Task: estimate the PET-OMat-S (machine-learned potential) result for TiAlO3 (space group R-3, no. 148).
Answer: atomic volume 9.8 A^3/atom

Q: What does DFT (r2SCAN) give for Sr2CaO3 (space group P-3m1) (-0.5% biaxial strain in the (0001) plane)?
A: The atomic volume is 16.0 A^3/atom.